DFT results

| Crystal | Space group | Case | Functional | Remark | Highest spin moment of any atom [μ_B] |
|---|---|---|---|---|---|
| CuNaF3 (001) surface | #62 | 10.7 Å thick film | DFT (r2SCAN) | doubtful: two programs disagree under PBEsol | 0.782 |
| TcCa2LiH6 | #225 | molybdenum substitutional on technetium (Mo_Tc), 1/4 substitution | DFT (r2SCAN) | doubtful | 0.428 |
| Ni2LaO4 | #15 | - | HLE17 | - | 0.502 |
| RhCs4O4 | #87 | fluorine substitutional on oxygen (F_O), 1/16 substitution | DFT (PBEsol) | not the ground state | 1.355 |
| V2W2S7Se | #156 | - | HISS | - | 1.252 |
| K2VCl3F | Immm | (010) surface, 7.3 Å film | r²SCAN+rVV10 | not the ground state | 2.409 |
| PdMnO4 | #12 | atomically thin sheet, 1 monolayer | DFT (r2SCAN) | not the ground state | 2.711 |
| defect antifluorite CoLi6O4 | - | - | r²SCAN+rVV10 | - | 2.467 |
| Al2Pu | #227 | - | GAM | - | 5.315 |
| Fe2Zn2OTe3 | P2221 | - | hybrid DFT (HSE06) | - | 3.276 |
| SnMnTl2Te4 | #121 | - | r²SCAN+rVV10 | not the ground state | 4.518 |
| Fe2CuInSe4 | #121 | - | SOGGA11 | - | 3.057 |